Computed values

[SevenNet-l3i5 (machine-learned potential)] Ta2ReRu in Fm-3m, (110) surface plane, 9.0 Å film: surface energy σ = 2.22 J/m²
[LDA] D03 Fe3Al, (110) surface plane, 6.1 Å film (remark: doubtful: it includes the strain energy of another functional's geometry): surface energy σ = 2.71 J/m²
[PBEsol] Sc2InN3 in P-3m1, (10-10) surface, 8.4 Å film: surface energy σ = 2.92 J/m²
[PBEsol] Lu in P63/mmc, (0001) surface plane, 16.4 Å film (remark: doubtful: it includes the strain energy of another functional's geometry): surface energy σ = 1.29 J/m²
[PET-MAD-S 1.6 (machine-learned potential)] HfWO4 in P21, (001) surface plane, 15.6 Å film: surface energy σ = 2.31 J/m²
[PBE] CoPtGe2 in Pmn21, (100) surface plane, 3.6 Å film: surface energy σ = 1.09 J/m²
[PET-OMat-S (machine-learned potential)] LaPdGa3 in I-4m2, (100) surface plane, 6.3 Å film: surface energy σ = 0.93 J/m²
[r²SCAN] Li6AgZn in R-3m, (10-10) surface plane, 3.9 Å film (remark: doubtful: it includes the strain energy of another functional's geometry): surface energy σ = 0.61 J/m²
[PBEsol] L10 PdNi in P4/mmm, (110) surface, 9.4 Å film: surface energy σ = 2.11 J/m²
[PBEsol] GaVC2 in P3m1, (11-20) surface, 5.1 Å film: surface energy σ = 1.49 J/m²
[RPBE] ScYO3 in C2/m, (100) surface plane, 17.5 Å film (remark: doubtful: it includes the strain energy of another functional's geometry): surface energy σ = 0.71 J/m²
[MACE-MPA-0 (machine-learned potential)] PbSnS2 in Pmc21, (110) surface plane, 14.8 Å film: surface energy σ = 0.21 J/m²
[SevenNet-l3i5 (machine-learned potential)] orthorhombic Cd2SnO4, (010) surface plane, 10.0 Å film: surface energy σ = 0.76 J/m²
[r²SCAN] zinc-blende FeN in F-43m, (110) surface, 7.4 Å film (remark: doubtful): surface energy σ = 1.77 J/m²
[Stillinger-Weber (force field)] hexagonal CdTe, (11-20) surface plane, 7.0 Å film: surface energy σ = 0.55 J/m²
[MACE-MPA-0 (machine-learned potential)] LiAlO2 in P41212, (001) surface plane, 11.0 Å film: surface energy σ = 1.55 J/m²